crystal; space group; case; theory; ΔHf [eV atom⁻¹]; lab value
trigonal Ce3P2Te; P-3m1; -; r²SCAN; -1.80; -
tetragonal Pa (protactinium); I4/mmm; without spin polarization; r²SCAN; 0.00; -
Al2Mo3O12; Pbcn; -; r²SCAN; -2.46; -
orthorhombic Nb-Ga compound Nb5Ga13; Cmmm; -; r²SCAN; -0.36; -
TbGa3(BO3)4; R32; -; HSE06; -2.48; -
PrMnO4; I41/amd; -; r²SCAN; -2.58; -
orthorhombic barium yttrium indium telluride (Ba2YInTe5); Cmc21; -; r2SCAN+rVV10; -1.57; -
cubic Mg32PSi15; Im-3m; without spin polarization; r2SCANh; -0.23; -
monoclinic strontium rhenium nitride (Sr2ReN3); C2/c; -; r²SCAN; -0.87; -
A15 V3Ge; Pm-3n; -; r2SCAN+rVV10; -0.40; formation enthalpy -141.2 kJ/mol (cubic, 298 K)
B4PF9; Pnma; -; r²SCAN; -2.39; -
orthorhombic tin tungstate; -; -; r2SCAN+rVV10; -2.07; SnWO4 (phase not stated): formation enthalpy -1163 kJ/mol (298 K)